## La4N2Te3 [Pnma]
r2SCAN+rVV10 results
density of states effective mass for electrons: 1.2 m0
300 K effective density of conduction-band states N_C: 3.4e+19 cm^-3
gap to the next-higher conduction band: 0.00 eV
m_h*: 0.59 m0
hole DOS mass m_dh: 1.4 m0
effective density of states in the valence band at 300 K: 4.1e+19 cm^-3

## AlMgNi [No. 62]
r²SCAN results
worst-axis ρ_0λ: 13.0 ×10⁻¹⁶ Ω m²

## Fe2Ru4Y3 [No. 2], 99Ru nuclear gamma resonance (NGR) spectrum
r²SCAN results
site-averaged isomer shift δ_IS (rel. to Ru metal): 0.12 mm/s

## Ge2P4Sr3 [No. 14]
r2SCAN+rVV10 results
C44: 50.0 GPa
C55: 48.2 GPa
C66: 37.2 GPa
C15: -12.2 GPa
C25: 13.1 GPa
C35: -1.8 GPa